formula	functional	shortest distance across [Å]	interface dipole [eV]
NbAs2(001)/Ba3P2O8(0001) interface	r2SCAN+rVV10	2.27	3.73
HoHg(110)/Sc2Si2O7(110) interface, coincidence cell 2	r2SCAN+rVV10	2.21	0.211